Simulation summary

We ran PBEsol ΔSCF on r²SCAN+rVV10 geometries on a Si atom (in C7H9O2Si; bonded to 2 O and C, and to O of the surface) of the adsorbed product of the step O-SiPh(OMe)2* + H2O → O-SiPh(OH)(OMe)* + MeOH (earlier: SiPh(OMe)3 binds at O-H and loses OMe as MeOH) on hydroxylated α-cristobalite SiO2(101) (single silanols, 4.9 OH/nm²) (surface concentration Γ = 0.61 nm⁻²) (remark: its lab check passed, but had no case like this; the product may have lower forms) and found that its Si 2p3/2 core ionization energy (relative to the vacuum level of the surface with no adsorbate, calibrated using one experimental peak) is 107.54 eV and its binding energy offset of the silicon 2p3/2 photoemission peak from the substrate's own peak is -0.86 eV.